Relaxed structures from a DFT study of Si on Ga's site at the Ga core of the Frank partial of vacancy type in GaAs (F-43m)

They can include metastable forms and reference structures, such as a clean host or a free molecule. Learned potentials proposed many of the starting structures, and made any amorphous part.

The defect in the dipole's cell (As308Ga307Si, charge -1), relaxed in r2SCAN:
616
Lattice="21.3215 -21.2769 -1.8854 20.0624 21.2769 1.9412 0 0 16.0337" pbc="T T T"
As 23.982 -11.862 0.049
Ga 26.303 -11.02 0.029
As 26.315 -8.551 0.032
Ga 28.581 -7.605 0.009
As 33.078 -7.463 0.034
Ga 7.864 -6.643 0.043
As 28.577 -5.163 0.022
Ga 24.002 -4.527 0.04
As 7.911 -4.174 0.032
Si 30.57 -3.852 0.033
As 35.299 -3.731 0.05
Ga 10.274 -3.619 -0.034
Ga 3.355 -2.96 0.029
As 24.028 -2.099 0.038
Ga 29.487 -1.711 0.037
Ga 26.301 -1.253 0.02
As 3.499 -0.475 0.041
As 37.726 -0.347 0.048
As 19.113 -18.336 0.09
Ga 21.499 -17.574 0.092
As 21.59 -15.11 0.071
Ga 23.949 -14.33 0.059
Ga 16.948 -14.099 0.076
As 17.004 -11.635 0.069
Ga 19.35 -10.947 0.063
Ga 12.428 -10.407 0.076
As 19.38 -8.498 0.061
As 12.444 -7.953 0.087
Ga 21.703 -7.753 0.051
Ga 14.811 -7.392 0.057
Ga 35.278 -6.259 0.053
As 21.707 -5.31 0.052
As 14.842 -4.962 0.058
Ga 17.186 -4.327 0.065
Ga 37.655 -2.842 0.055
As 17.224 -1.909 0.087
Ga 19.535 -1.172 0.067
Ga 12.69 -0.599 0.09
Ga 14.948 2.118 0.211
As 12.593 1.735 0.859
Ga 9.475 7.564 1.793
As 7.362 6.179 1.938
As 14.088 7.655 1.925
As 9.537 10.022 1.876
Ga 11.688 11.325 1.914
Ga 27.463 -14.293 2.034
As 27.475 -11.789 2.04
Ga 29.688 -10.637 2.016
As 29.762 -8.175 2.041
Ga 25.162 -7.749 2.039
Ga 31.881 -6.817 2.036
As 25.169 -5.297 2.031
Ga 27.43 -4.356 2.043
As 31.881 -4.29 1.977
As 4.502 -3.842 2.032
Ga 6.89 -3.173 2.039
Ga 34.069 -2.896 2.024
As 27.726 -1.933 2.003
As 7.164 -0.665 2.028
As 34.086 -0.285 2.04
Ga 4.813 0.312 2.022
Ga 31.89 1 2.028
As 22.984 1.183 2.045
Ga 25.304 1.939 2.033
As 4.971 2.814 2.007
As 32.163 3.478 2.019
Ga 7.38 3.603 2.012
Ga 34.545 4.035 2.023
As 25.304 4.348 2.025
As 18.533 4.524 2.044
Ga 27.653 4.908 2.017
Ga 20.822 5.301 2.027
As 34.654 6.521 2.012
As 27.726 7.345 2.003
As 20.843 7.741 1.995
Ga 30.102 7.858 2.007
Ga 23.159 8.473 1.998
Ga 16.332 8.583 1.965
As 30.123 10.314 1.998
As 23.187 10.918 1.983
As 16.307 11.026 1.95
Ga 25.527 11.597 1.989
Ga 18.612 11.864 1.965
As 25.562 14.045 1.978
As 18.639 14.321 1.955
Ga 20.979 15.102 1.967
As 21.047 17.562 1.958
As 22.683 -18.406 2.1
Ga 17.943 -17.485 2.093
As 25.121 -15.149 2.066
As 18.068 -15.006 2.079
Ga 20.429 -14.273 2.076
As 20.486 -11.809 2.066
As 13.547 -11.336 2.07
Ga 22.824 -11.038 2.055
Ga 15.9 -10.716 2.072
As 22.851 -8.579 2.051
As 15.922 -8.267 2.072
As 8.957 -7.574 2.053
Ga 18.269 -7.622 2.066
Ga 11.306 -6.968 2.062
As 18.291 -5.186 2.07
As 11.32 -4.487 2.067
Ga 20.605 -4.455 2.059
Ga 13.728 -4.116 2.064
As 20.654 -2.018 2.064
As 13.692 -1.722 2.073
Ga 22.947 -1.242 2.051
Ga 16.067 -1.075 2.081
Ga 38.963 0.46 2.051
As 16.248 1.317 2.089
Ga 18.515 2.093 2.061
Ga 13.987 5.259 2.127
As 11.565 4.75 2.526
As 12.739 1.495 3.378
As 10.849 6.884 3.672
Ga 12.895 8.278 3.91
As 12.894 10.712 3.927
As 15.151 14.252 3.944
As 17.508 17.6 3.949
As 19.975 20.877 3.947
Ga 26.281 -11.036 4.046
As 26.285 -8.574 4.047
As 12.447 -7.94 4.043
Ga 28.516 -7.576 4.035
As 33.078 -7.455 4.043
As 28.518 -5.179 4.04
Ga 24.016 -4.532 4.045
Ga 30.559 -3.842 4.024
As 35.268 -3.728 4.037
Ga 3.354 -2.963 4.029
Ga 29.522 -1.674 3.996
Ga 26.337 -1.265 4.048
As 3.501 -0.479 4
Ga 1.166 0.397 3.995
As 30.566 0.502 4.041
Ga 35.375 0.524 4.042
As 26.401 1.127 4.046
Ga 15.031 2.113 4.025
As 8.556 2.611 4.042
As 35.624 3.055 4.032
Ga 3.752 3.65 3.993
As 28.739 4.103 4.044
As 21.912 4.452 4.039
Ga 31.125 4.475 4.038
Ga 24.223 5.183 4.043
Ga 17.426 5.346 4.048
As 31.21 6.935 4.017
Ga 33.574 7.481 4.019
As 24.271 7.615 4.002
As 17.435 7.78 3.99
Ga 26.612 8.264 3.987
Ga 19.731 8.584 4
As 26.642 10.7 3.986
As 19.747 11.033 3.977
Ga 29.015 11.244 3.998
Ga 15.131 11.772 3.953
Ga 22.074 11.791 3.985
As 22.119 14.248 3.974
Ga 24.473 14.962 3.984
Ga 17.469 15.131 3.956
Ga 19.876 18.4 3.957
As 19.112 -18.34 4.1
Ga 21.499 -17.581 4.105
As 21.585 -15.117 4.083
Ga 23.942 -14.341 4.074
Ga 16.948 -14.103 4.081
As 23.966 -11.874 4.062
As 17.005 -11.638 4.073
Ga 19.351 -10.947 4.071
Ga 12.435 -10.393 4.059
As 19.384 -8.498 4.067
Ga 21.707 -7.753 4.058
Ga 14.811 -7.371 4.082
Ga 7.859 -6.645 4.059
Ga 35.276 -6.255 4.054
As 21.717 -5.31 4.057
As 14.834 -4.935 4.091
Ga 17.184 -4.324 4.076
As 7.898 -4.175 4.063
Ga 37.634 -2.844 4.055
As 24.053 -2.102 4.051
As 17.227 -1.905 4.068
Ga 19.537 -1.165 4.06
Ga 12.694 -0.788 4.132
As 37.721 -0.348 4.052
Ga 8.241 0.107 4.147
As 19.555 1.266 4.091
Ga 21.857 2.018 4.05
As 15.164 4.507 4.088
Ga 10.265 -3.649 4.173
Ga 11.033 3.096 4.243
As 10.341 -1.232 4.814
Ga 28.622 1.807 4.796
Ga 9.56 7.332 5.793
As 9.602 9.882 5.839
As 7.35 6.146 5.902
As 13.991 7.529 5.945
Ga 11.685 11.319 5.924
Ga 27.497 -14.312 6.048
As 27.492 -11.802 6.037
Ga 29.719 -10.663 5.961
As 29.779 -8.184 6.008
Ga 31.893 -6.774 6.041
Ga 27.424 -4.366 6.048
As 31.905 -4.264 6.028
As 4.466 -3.857 6.042
As 27.754 -1.941 6.038
As 34.144 -0.327 6.05
Ga 4.666 0.334 6.028
Ga 31.954 0.883 6.041
Ga 25.23 1.901 6.037
As 4.953 2.818 5.997
As 32.162 3.418 6.031
Ga 7.377 3.598 6.016
Ga 34.531 4.028 6.034
As 25.343 4.332 6.029
Ga 27.674 5.049 6.025
Ga 20.806 5.291 6.044
As 34.653 6.515 6.025
As 27.711 7.448 6.012
As 20.855 7.733 6.001
Ga 30.105 7.881 6.014
Ga 16.245 8.518 5.984
Ga 23.169 8.474 6.005
As 30.131 10.333 6.007
As 23.188 10.916 5.991
As 16.281 10.983 5.965
Ga 25.533 11.576 5.997
Ga 18.59 11.844 5.977
As 25.562 14.03 5.99
As 18.627 14.307 5.965
Ga 20.969 15.094 5.973
As 21.043 17.557 5.963
As 22.694 -18.406 6.113
Ga 17.94 -17.486 6.101
As 25.139 -15.149 6.075
As 18.064 -15.006 6.089
Ga 20.424 -14.273 6.085
As 20.482 -11.809 6.076
As 13.538 -11.315 6.076
Ga 22.817 -11.038 6.067
Ga 15.899 -10.728 6.077
As 22.845 -8.58 6.064
As 15.925 -8.284 6.074
Ga 25.153 -7.749 6.052
As 8.971 -7.58 6.062
Ga 18.269 -7.626 6.073
Ga 11.355 -7.095 6.075
As 25.16 -5.298 6.051
As 18.291 -5.192 6.075
As 11.406 -4.669 6.082
Ga 20.605 -4.459 6.063
Ga 13.741 -4.013 6.099
Ga 6.833 -3.173 6.061
Ga 34.076 -2.939 6.053
As 20.638 -2.025 6.07
As 13.841 -1.569 6.139
Ga 22.944 -1.257 6.059
Ga 16.187 -1.032 6.087
As 6.918 -0.646 6.08
Ga 38.97 0.455 6.059
As 22.942 1.17 6.052
As 16.049 1.371 6.131
Ga 18.382 2.11 6.08
As 18.505 4.536 6.072
Ga 13.891 5.08 6.074
As 12.107 3.434 6.38
As 10.369 -1.191 7.342
Ga 28.627 1.814 7.273
As 10.705 6.869 7.849
Ga 12.82 8.214 7.938
As 12.872 10.676 7.936
Ga 26.293 -11.034 8.046
As 26.296 -8.575 8.049
Ga 28.543 -7.603 8.026
As 33.073 -7.446 8.05
As 28.534 -5.196 8.039
As 7.91 -4.174 8.049
Ga 10.274 -3.62 7.983
Ga 3.351 -2.96 8.046
Ga 26.359 -1.234 8.038
Ga 8.315 0.208 7.965
Ga 1.165 0.397 8.034
As 30.558 0.498 8.036
As 26.405 1.149 8.034
As 8.588 2.817 8.038
As 35.624 3.051 8.038
Ga 3.772 3.65 8.003
As 28.74 4.113 8.012
As 21.921 4.449 8.042
Ga 31.127 4.482 8.017
Ga 24.228 5.181 8.017
As 31.211 6.94 8.017
Ga 33.571 7.497 8.023
As 24.27 7.613 8.015
As 17.443 7.782 7.985
Ga 26.61 8.263 8.035
Ga 19.738 8.582 7.994
As 26.639 10.697 8.013
As 19.747 11.03 7.983
Ga 29.01 11.242 8.011
Ga 15.106 11.767 7.958
Ga 22.072 11.787 7.991
As 22.11 14.242 7.981
As 15.141 14.254 7.951
Ga 24.459 14.951 7.988
Ga 17.462 15.133 7.964
As 17.501 17.605 7.951
Ga 19.875 18.404 7.964
As 19.999 20.88 7.955
As 19.11 -18.339 8.106
Ga 21.497 -17.578 8.109
As 21.586 -15.114 8.088
Ga 23.944 -14.336 8.076
Ga 16.949 -14.098 8.092
As 23.974 -11.872 8.066
As 17.004 -11.633 8.086
Ga 19.35 -10.946 8.08
Ga 12.429 -10.406 8.093
As 19.382 -8.496 8.078
As 12.445 -7.952 8.104
Ga 21.704 -7.751 8.068
Ga 14.813 -7.392 8.074
Ga 7.864 -6.643 8.06
Ga 35.273 -6.251 8.069
As 21.712 -5.307 8.069
As 14.845 -4.961 8.075
Ga 24.012 -4.534 8.057
Ga 17.19 -4.328 8.082
Ga 30.578 -3.855 8.05
As 35.286 -3.727 8.066
Ga 37.642 -2.845 8.072
As 24.083 -2.101 8.055
As 17.227 -1.909 8.104
Ga 29.535 -1.692 8.06
Ga 19.538 -1.172 8.084
Ga 12.688 -0.597 8.107
As 3.498 -0.475 8.058
As 37.723 -0.349 8.064
Ga 35.375 0.52 8.061
As 19.563 1.259 8.052
Ga 21.862 2.016 8.057
Ga 10.712 4.365 8.146
As 15.105 4.523 8.117
Ga 17.381 5.35 8.08
Ga 14.947 2.119 8.229
As 12.592 1.736 8.875
Ga 9.473 7.569 9.81
As 14.085 7.66 9.942
As 9.537 10.028 9.893
Ga 11.683 11.341 9.931
Ga 29.689 -10.622 10.032
As 29.766 -8.16 10.046
Ga 27.423 -4.372 10.039
As 4.501 -3.842 10.048
As 7.165 -0.664 10.045
Ga 4.814 0.312 10.039
Ga 31.891 1.003 10.042
As 4.971 2.814 10.024
As 32.164 3.482 10.035
Ga 7.38 3.604 10.029
Ga 34.546 4.037 10.038
As 25.304 4.349 10.042
Ga 27.651 4.912 10.04
Ga 20.822 5.302 10.044
As 7.363 6.18 9.954
As 34.655 6.523 10.028
As 27.726 7.348 10.023
As 20.843 7.741 10.011
Ga 30.103 7.86 10.024
Ga 23.159 8.474 10.015
Ga 16.33 8.587 9.982
As 30.124 10.316 10.015
As 23.187 10.918 10
As 16.303 11.031 9.967
Ga 25.527 11.596 10.007
Ga 18.609 11.867 9.982
As 25.562 14.044 9.995
As 18.635 14.324 9.972
Ga 20.975 15.102 9.983
As 21.041 17.562 9.975
As 22.683 -18.407 10.116
Ga 17.943 -17.486 10.109
As 25.122 -15.149 10.083
As 18.067 -15.007 10.096
Ga 20.428 -14.274 10.093
Ga 27.464 -14.291 10.051
As 20.484 -11.81 10.084
As 27.478 -11.787 10.056
As 13.548 -11.337 10.087
Ga 22.821 -11.041 10.072
Ga 15.9 -10.716 10.089
As 22.846 -8.582 10.07
As 15.923 -8.266 10.09
Ga 25.156 -7.754 10.055
As 8.957 -7.574 10.07
Ga 18.27 -7.621 10.083
Ga 11.306 -6.968 10.078
Ga 31.893 -6.778 10.058
As 25.159 -5.302 10.06
As 18.295 -5.185 10.087
As 11.32 -4.487 10.083
Ga 20.61 -4.453 10.077
As 31.907 -4.272 10.069
Ga 13.728 -4.116 10.08
Ga 6.889 -3.172 10.055
Ga 34.059 -2.923 10.063
As 20.667 -2.017 10.074
As 27.732 -1.944 10.053
As 13.691 -1.721 10.088
Ga 22.967 -1.246 10.059
Ga 16.065 -1.075 10.095
As 34.082 -0.296 10.055
Ga 38.961 0.457 10.066
As 22.988 1.18 10.062
As 16.248 1.317 10.105
Ga 25.305 1.94 10.056
Ga 18.515 2.094 10.076
As 18.533 4.524 10.061
Ga 13.985 5.264 10.144
As 11.563 4.752 10.543
As 12.739 1.496 11.394
As 10.848 6.888 11.688
Ga 12.892 8.285 11.927
As 12.889 10.721 11.944
Ga 28.517 -7.576 12.037
As 28.517 -5.179 12.049
Ga 3.354 -2.963 12.045
As 3.502 -0.479 12.016
Ga 1.167 0.397 12.011
Ga 35.376 0.523 12.045
Ga 15.031 2.114 12.04
As 35.624 3.054 12.047
Ga 3.753 3.65 12.01
As 31.21 6.934 12.034
Ga 33.573 7.481 12.035
As 24.272 7.615 12.019
As 17.434 7.781 12.005
Ga 26.613 8.262 12.008
Ga 19.731 8.585 12.016
As 26.642 10.698 12.005
As 19.746 11.034 11.993
Ga 29.015 11.244 12.016
Ga 15.128 11.777 11.971
Ga 22.073 11.792 12.001
As 22.118 14.249 11.99
As 15.147 14.257 11.962
Ga 24.472 14.962 12
Ga 17.465 15.133 11.975
As 17.499 17.602 11.969
Ga 19.869 18.4 11.975
As 19.974 20.876 11.964
As 19.113 -18.339 12.117
Ga 21.5 -17.581 12.121
As 21.586 -15.117 12.1
Ga 23.943 -14.34 12.09
Ga 16.947 -14.104 12.098
As 23.966 -11.874 12.079
As 17.004 -11.639 12.091
Ga 26.281 -11.035 12.06
Ga 19.351 -10.948 12.088
Ga 12.434 -10.395 12.076
As 26.286 -8.574 12.062
As 19.383 -8.498 12.086
As 12.446 -7.941 12.06
Ga 21.707 -7.753 12.077
As 33.077 -7.456 12.065
Ga 14.81 -7.372 12.099
Ga 7.859 -6.644 12.076
Ga 35.276 -6.257 12.079
As 21.717 -5.311 12.08
As 14.834 -4.936 12.108
Ga 24.017 -4.532 12.069
Ga 17.184 -4.325 12.091
As 7.898 -4.175 12.079
Ga 30.558 -3.843 12.066
As 35.269 -3.729 12.076
Ga 37.635 -2.845 12.086
As 24.052 -2.102 12.072
As 17.227 -1.906 12.079
Ga 29.523 -1.676 12.065
Ga 26.335 -1.265 12.061
Ga 19.537 -1.165 12.066
Ga 12.693 -0.788 12.147
As 37.722 -0.349 12.069
As 30.57 0.499 12.054
As 26.403 1.126 12.067
As 19.556 1.265 12.106
Ga 21.857 2.018 12.066
As 8.556 2.611 12.059
As 28.739 4.096 12.063
As 15.164 4.507 12.103
As 21.912 4.452 12.054
Ga 31.125 4.474 12.054
Ga 24.223 5.184 12.06
Ga 17.426 5.347 12.064
Ga 10.265 -3.648 12.188
Ga 8.242 0.108 12.164
Ga 11.033 3.098 12.259
As 10.342 -1.232 12.829
Ga 28.626 1.799 12.819
Ga 9.56 7.332 13.808
As 7.35 6.147 13.919
As 9.602 9.882 13.853
Ga 11.685 11.318 13.947
Ga 29.718 -10.677 13.976
As 29.775 -8.197 14.014
Ga 27.431 -4.349 14.045
Ga 4.667 0.334 14.045
As 4.954 2.818 14.013
As 32.162 3.415 14.047
Ga 7.378 3.599 14.033
As 25.342 4.331 14.046
Ga 27.676 5.036 14.048
As 34.652 6.513 14.041
As 27.712 7.438 14.032
As 13.991 7.528 13.958
As 20.855 7.733 14.016
Ga 30.105 7.879 14.031
Ga 16.246 8.518 14.001
Ga 23.168 8.474 14.022
As 30.13 10.331 14.024
As 23.188 10.916 14.007
As 16.281 10.983 13.981
Ga 25.532 11.577 14.014
Ga 18.59 11.843 13.994
As 25.562 14.031 14.007
As 18.627 14.307 13.981
Ga 20.969 15.094 13.99
As 21.043 17.557 13.979
As 22.695 -18.405 14.13
Ga 17.943 -17.483 14.118
As 25.139 -15.149 14.092
As 18.065 -15.004 14.106
Ga 20.426 -14.271 14.102
Ga 27.497 -14.313 14.066
As 20.484 -11.807 14.093
As 27.489 -11.803 14.053
As 13.536 -11.318 14.093
Ga 22.82 -11.035 14.083
Ga 15.897 -10.73 14.094
As 22.85 -8.576 14.082
As 15.923 -8.286 14.091
Ga 25.16 -7.745 14.068
As 8.971 -7.581 14.079
Ga 18.267 -7.628 14.09
Ga 11.355 -7.095 14.092
Ga 31.882 -6.812 14.065
As 25.171 -5.293 14.08
As 18.286 -5.194 14.092
As 11.405 -4.669 14.098
Ga 20.6 -4.461 14.081
As 31.878 -4.283 14.119
Ga 13.74 -4.013 14.115
As 4.468 -3.856 14.057
Ga 6.835 -3.172 14.077
Ga 34.088 -2.916 14.093
As 20.624 -2.027 14.08
As 27.746 -1.93 14.085
Ga 22.922 -1.253 14.067
Ga 16.189 -1.032 14.101
As 6.92 -0.646 14.098
As 34.151 -0.319 14.065
Ga 38.971 0.457 14.074
Ga 31.96 0.883 14.052
As 22.94 1.172 14.068
As 16.049 1.37 14.146
Ga 25.229 1.901 14.057
Ga 18.382 2.109 14.095
Ga 34.532 4.026 14.05
As 18.505 4.536 14.087
Ga 13.891 5.079 14.089
Ga 20.806 5.291 14.06
As 13.842 -1.569 14.154
As 12.107 3.434 14.396
Ga 28.636 1.774 15.299
As 10.371 -1.191 15.358
As 10.705 6.868 15.864
Ga 8.318 0.208 15.983
As 30.585 0.449 16.049
Ga 3.773 3.65 16.02
As 28.742 4.083 16.031
Ga 31.125 4.476 16.035
Ga 24.228 5.18 16.035
As 31.208 6.935 16.034
Ga 33.569 7.493 16.04
As 24.269 7.612 16.031
As 17.444 7.78 16.001
Ga 12.824 8.207 15.955
Ga 19.739 8.581 16.011
As 12.878 10.667 15.953
As 26.639 10.696 16.029
As 19.748 11.029 15.999
Ga 29.01 11.241 16.028
Ga 15.11 11.762 15.976
Ga 22.073 11.787 16.008
As 15.146 14.249 15.97
As 22.111 14.242 15.997
Ga 24.46 14.952 16.004
Ga 17.466 15.131 15.982
As 17.511 17.603 15.972
Ga 19.883 18.404 15.982
As 20 20.881 15.972
Ga 1.166 0.398 16.051
Ga 35.38 0.527 16.078
As 26.399 1.134 16.051
As 19.561 1.259 16.069
Ga 21.86 2.016 16.073
As 8.589 2.818 16.055
As 35.626 3.055 16.055
As 21.92 4.45 16.059
As 15.106 4.522 16.133
Ga 17.382 5.349 16.097
Ga 26.61 8.261 16.05
Ga 10.713 4.365 16.164
